| Compound | Space group | System | Theory | Electron affinity [eV] |
|---|---|---|---|---|
| Sr<sub>3</sub>ZnNb<sub>2</sub>O<sub>9</sub>(01-11) surface | P-3m1 | terminated by Sr<sub>3</sub>O<sub>3</sub> over ZnNb<sub>2</sub>O<sub>6</sub>, from the bulk band edges | DFT-r2SCAN | 1.22 |
| BaCaMgF<sub>6</sub>(10-11) surface | P-31c | terminated by F over BaF (out of BaF<sub>2</sub>) and Mg, from the bulk band edges | DFT-HSE06 | 0.49 |